Simulation summary

rev-vdW-DF2 gives PtCl2(CO)2* → PtCl(CO)2* + Cl* on Si-terminated PtSi(011) (b < a < c) with 5.7 I nm⁻² preadsorbed (A = 1.58 nm²) (remark: this method missed its lab check on clean surfaces' barriers; the surface itself rearranges; it may split as it lands; the barrier may be far too high, as the top wasn't joined to the reactant; no saddle, as the path falls straight to the products) a barrier along the proposed path, relative to the adsorbed reactant of 0.72 eV.